RPBE on r2SCAN geometries run on adsorbate-free buckled-dimer Si(100)-p(2×2) surface, one impact of a neutral 25 eV Cl atom, normal incidence, impact line 1.79 Å from a top Si atom and 0.84 Å from another Si atom 1.4 Å below the top, slab at 0 K (remark: not checked against measurements; not converged with the k-mesh; one trajectory, not a mean; too near zero to tell its sign) finished: residual energy change of the relaxed slab with the Cl and everything it emitted, at rest, versus the pristine slab and the isolated projectile = -0.04 eV